Computed values

Task: estimate the Boltzmann equation in PET-MAD, on a structure that the potential relaxed and DFT didn't result for triclinic Mg2B2O5 (temperature: 300).
Answer: κC/(κP + κC) at 300 K (phonon BTE, ML potential) 6.46 %, MLIP-BTE ratio of four-phonon to total scattering for heat-conducting modes at T = 300 K 9.0 %, phonon mean free path at 50% cumulative lattice thermal conductivity at 300 K (BTE, machine-learning potential) 20.7 nm, κL along a at 300 K (MLIP, BTE) 9.81 W/m·K, lattice thermal conductivity along the b axis at 300 K from the Boltzmann transport equation with a machine-learning potential 7.92 W/m·K and c-axis κ_lat at 300 K from Boltzmann transport with a machine-learned force field 7.36 W/m·K